DFT results

crystal  symmetry  functional  result
Nb$_{3}$IBr$_{7}$  P3m1  r2SCAN+rVV10  enthalpy of formation -1.1 eV/atom
La$_{7}$VO$_{7}$Se$_{5}$  Cmcm  DFT (r2SCAN)  average volume per atom 21 Å³ per atom